Calculated properties

Formula, System, Theory, Remark, "H binding energy (positive if bound) relative to interstitial H 8.3 Å into Si0.75Ge0.25, Fermi level at the Si0.75Ge0.25 VBM [eV]", "Binding energy of H (positive for bound) referenced to the H interstitial 8.3 Å deep in Si0.75Ge0.25, EF at midgap of Si0.75Ge0.25 [eV]", "Dissociation energy to interstitial H 8.3 Å inside the Si0.75Ge0.25, Fermi level at the bottom of the Si0.75Ge0.25 conduction band [eV]"
N on Si's site with added H near the interface of SiO2 on Si0.75Ge0.25(001) strained to Si, 8.1 Å into the Si0.75Ge0.25 from interface 1, hybrid DFT (HSE06), one site in one model; the passivant doesn't stay bonded at the defect; not checked against measurements, 1.44, 2.04, 1.19